Computed values

Compound	Symmetry	Method	Debye temperature (elastic) [K]
TaRhNiCu	I-4m2, No. 119	PBEsol	376.6
CaTlSbBr6	P312	PBEsol	109.7
SrMgSi	Pnma	r²SCAN	380.3
Ni₅Sn	Cmmm, No. 65	PBEsol	406.5